* tetragonal Ag2Cu3Zn (P4/mmm, #123): r2SCAN meta-GGA lowest zone-center optical phonon frequency (negative if imaginary) 77.23 cm-1
* rhombohedral La4Cd3Ga (R-3m, #166): HSEsol+SOC DOS near EF (about ±0.2 eV) 1.012 states/eV per atom
* tetragonal B2NP (P-4m2, #115), -1% (001) biaxial strain: DFT (PBEsol) energy relative to the unstrained structure 2.851 meV per atom, average in-plane stress (tensile positive) -5.185 GPa
* tetragonal Ta4Mn (I4/m, #87): PET-OMat-S (machine-learned potential) (remark: without LO-TO splitting) highest-frequency Γ mode without LO–TO splitting 212 cm-1